Simulation summary

- In6AlSb7 in R3m, no. 160, ε_[1-100] = -0.75%, uniaxial: r2SCAN meta-GGA lattice constant a 4.577 Å, lattice constant c 78.91 Å, density 5.429 g/cm³, mean distance to the nearest neighbour 2.794 Å, shortest distance from In to its first shell of neighbours 2.818 Å, longest distance from In to its first shell of neighbours 2.847 Å
- Cd6Rh2Pt in P-3m1, no. 164: DFT (PBEsol) lattice constant a 4.590 Å, lattice constant c 8.590 Å, density 11.39 g/cm³, mean distance to the nearest neighbour 2.763 Å
- Y6ScInN8 in P2/m, no. 10, -0.5% equibiaxial strain in (100): r2SCAN meta-GGA lattice constant a 5.945 Å, lattice constant b 3.399 Å, lattice constant c 11.18 Å, density 6.005 g/cm³, mean distance to the nearest neighbour 2.384 Å, shortest distance from Sc to its first shell of neighbours 2.323 Å
- MoAs2 in Cmc21, no. 36: r2SCAN meta-GGA lattice constant a 3.276 Å, lattice constant b 11.77 Å, lattice constant c 5.322 Å, density 7.957 g/cm³, mean distance to the nearest neighbour 2.466 Å, shortest distance from As to its first shell of neighbours 2.404 Å
- Pd8Al in I4/mmm: r2SCAN meta-GGA lattice constant a 8.280 Å, lattice constant c 3.874 Å, density 10.98 g/cm³, mean distance to the nearest neighbour 2.718 Å, shortest distance from Pd to its first shell of neighbours 2.705 Å, longest distance from Pd to its first shell of neighbours 2.820 Å
- Ba2IrCuAl4 in Amm2, no. 38, +1.2% equibiaxial strain in (100): r2SCAN meta-GGA lattice constant a 7.248 Å, lattice constant b 4.286 Å, lattice constant c 12.49 Å, density 5.463 g/cm³, mean distance to the nearest neighbour 2.708 Å, shortest distance from Ir to its first shell of neighbours 2.532 Å
- HfSnPt2S8 in P2/m, no. 10, -2% equibiaxial strain in (001): r2SCAN+rVV10 lattice constant a 6.112 Å, lattice constant b 3.516 Å, lattice constant c 11.46 Å, density 6.366 g/cm³, mean distance to the nearest neighbour 2.452 Å, shortest distance from Hf to its first shell of neighbours 2.516 Å
- NiAuCu3In in P-6m2: r2SCAN meta-GGA lattice constant a 4.328 Å, lattice constant c 5.204 Å, density 11.04 g/cm³, mean distance to the nearest neighbour 2.533 Å
- InSbTe3 in Cmc21, no. 36: r2SCAN+D3(BJ) lattice constant a 4.260 Å, lattice constant b 21.13 Å, lattice constant c 7.238 Å, density 6.315 g/cm³, mean distance to the nearest neighbour 2.941 Å
- Sr2SH2 in P-3m1: HSE06 hybrid DFT lattice constant a 4.213 Å, lattice constant c 6.873 Å, density 3.289 g/cm³, mean distance to the nearest neighbour 2.609 Å, shortest distance from S to its first shell of neighbours 2.992 Å, longest distance from S to its first shell of neighbours 2.992 Å
- Ga2B2N3P in R3m, no. 160: r2SCAN+rVV10 lattice constant a 2.737 Å, lattice constant c 37.91 Å, density 4.739 g/cm³, mean distance to the nearest neighbour 1.739 Å
- Nb5B6 in Cmmm, no. 65, -1.6% equibiaxial strain in (100): r2SCAN meta-GGA lattice constant a 3.182 Å, lattice constant b 22.43 Å, lattice constant c 3.251 Å, density 7.579 g/cm³, mean distance to the nearest neighbour 2.087 Å, shortest distance from B to its first shell of neighbours 1.777 Å
- V5Al2C3 in R-3m, no. 166: r2SCAN meta-GGA lattice constant a 2.898 Å, lattice constant c 46.44 Å, density 5.085 g/cm³, mean distance to the nearest neighbour 2.152 Å, shortest distance from V to its first shell of neighbours 1.988 Å, longest distance from V to its first shell of neighbours 2.080 Å
- InGa4As3Sb2 in Imm2, no. 44: r2SCAN meta-GGA lattice constant a 4.195 Å, lattice constant b 4.210 Å, lattice constant c 29.77 Å, density 5.445 g/cm³, mean distance to the nearest neighbour 2.538 Å
- CdO in Fm-3m, no. 225: r2SCAN meta-GGA lattice constant a 4.724 Å, density 8.088 g/cm³, mean distance to the nearest neighbour 2.362 Å, shortest distance from O to its first shell of neighbours 2.362 Å, longest distance from O to its first shell of neighbours 2.362 Å; vs lab value: a = 4.72 Å (rock salt, X-ray diffraction), density 8.15 g/cm³ (cubic, 298 K)
- ordered W0.25Mo0.75 in P2/m, no. 10, ε_[001] = -0.75%, uniaxial: r2SCAN meta-GGA lattice constant a 2.748 Å, lattice constant b 4.469 Å, lattice constant c 5.198 Å, density 12.46 g/cm³, mean distance to the nearest neighbour 2.716 Å, shortest distance from Mo to its first shell of neighbours 2.713 Å